First-principles data

| crystal | space group | method | volume per atom [Å³ per atom] |
|---|---|---|---|
| monoclinic Bi4Ga3SiSn4 | #8 | DFT-r2SCAN | 26.9 |